compound & system & theory & remark & result \\
\hline
aqueous cleavage of the Si-H bond of SiH2(CH3)-H (a cluster model of hydrogen-rich SiC or SiCO) by HF & 1 M etchant, +3 explicit H2O, direct reaction, no adduct formed & PBE0-D3(BJ)/SMD//B3LYP-D4 & this method missed its lab check & Gibbs free energy of association of the separated reactants into the reactant complex at 25 °C 24.5 kJ mol⁻¹; ΔG‡ vs. separated reactants (Si–F formation, Si–H cleavage, 4 H transfers, 25 °C) 93.6 kJ mol⁻¹; free energy of the product complex with respect to the isolated reactants at 25 °C -43.9 kJ mol⁻¹ \\
a-Ga-Zn-O (cation ratio Ga:Zn = 5:1) & O atom (neighbours Ga at 1.80 Å (which has 3 O), Ga at 1.82 Å (4 O); 3.53 Å from the defect) at an O vacancy holding one H (charge 0; as H on metal; the missing O was bonded to 3 Ga; nearest metals Ga at 1.8 Å, Ga at 1.9 Å, Ga at 2.5 Å, Ga at 3.0 Å and Zn at 3.0 Å) & LAK on r²SCAN geometries & a learned potential made the glass; this form is never the stable one in HSE06 & spin-up minus spin-down s-electron count in the atomic PAW sphere 0.006 electrons; p contribution to the atom's net spin in its projector augmented-wave (PAW) sphere 0.145 electrons \\
gas-phase formation of GeH3CH2CH3 and AlH(C2H5)2 from GeH4 and Al(C2H5)3 via ligand exchange & - & transition-state theory with Eckart tunneling on PBE0-D3(BJ)//ωB97X-D3(BJ) & not checked against measurements & log10 of the bimolecular rate constant in cm³/(molecule·s) at 100 °C (high-pressure limit) -27.8; log10 of the bimolecular rate constant in cm³/(molecule·s) at 200 °C (high-pressure limit) -24.9; log10 of the bimolecular rate constant in cm³/(molecule·s) at 300 °C (high-pressure limit) -23.0; log10 of the bimolecular rate constant in cm³/(molecule·s) at 400 °C (high-pressure limit) -21.6 \\
one chlorine atom on suspended defect-free monolayer 1H-MoS2 & at the transition state for permeation & r²SCAN+rVV10 & bonds of the sheet break open; new bonds form within the sheet & total magnetic moment 1 μB; largest antiparallel local magnetic moment (magnitude, within the PAW sphere) 0.38 μB; largest site-projected magnetic moment, absolute value within its PAW sphere 0.48 μB \\
a-InGaZnO (In:Ga:Zn = 3:1:1) & O atom (bonded to 3 In; 2.92 Å from the defect) at interstitial H (charge -1; as a hydroxyl; nearest metals In at 2.7 Å, In at 2.7 Å, In at 2.7 Å, In at 2.8 Å and Ga at 3.1 Å) & HSE06 on r²SCAN geometries & such values missed their lab check; a learned potential made the glass; metals trap two of the electrons, and in HSE06 such forms are almost never as stable as charge +1; includes a lasting rearrangement of the glass & ¹⁷O C_Q 5.00 MHz \\
cleavage of the Sc–O bond by H3PO4 in water for the ScCl2(H2O)-OSc(OH)2(H2O) cluster model of Sc2O3 & pathway with the entering group first bound to the metal, at 1 M etchant with 3 more explicit waters & LC-ωPBE-D3(BJ)/SMD//B3LYP-D4 & this method missed its lab check; the metal has fewer neighbors than in many solids, so may react far more easily than its film; the metal may hold too few waters; ωB97M-V's barriers on metals are below measured ones; forms with a further bridge, which can be much lower, were left out & ΔG‡(25 °C, largest rise from reactants or any earlier minimum) 44.3 kJ mol⁻¹; log10 of the Eyring rate constant per bond (s⁻¹) at 25 °C and 1 M etchant 5.0 \\
a-InGaZnO (In:Ga:Zn = 1:1:2) & O atom (bonded to 2 Ga and 1 Zn; 3.52 Å from the defect) at an O vacancy (charge +2; the missing O was bonded to 2 Ga and 1 Zn; nearest metals Zn at 2.6 Å, Ga at 2.9 Å, Ga at 3.0 Å, Zn at 3.1 Å and Zn at 3.2 Å) & r2SCAN meta-GGA & not checked against measurements; a learned potential made the glass; includes a lasting rearrangement of the glass; without the cell's charged background, about 0.2 eV higher per unit of positive charge; with the core hole its sign may differ & O 1s XPS binding energy shift (initial-state approximation) referenced to the mean of all O sites in the defect-free film 0.02 eV; initial-state O 1s core-level shift (CLS) from the same atom's binding energy in the pristine structure 0.22 eV \\
reaction Ti(N(CH3)2)3(Cp)* → Ti(cyclo[CCHCHCHCH])(N(CH3)2)3* + H* on Si-terminated C54-TiSi2(111) precovered with 17.6 Ti per nm² & cell cross-section 1.82 nm^2 & r²SCAN+rVV10//rev-vdW-DF2 & the same calculation in rev-vdW-DF2 missed its lab check on clean surfaces' barriers; the program warned about an electronic state; an adsorbed state may be short-lived & activation energy (Ea) relative to the adsorbed reactant state 0.10 eV \\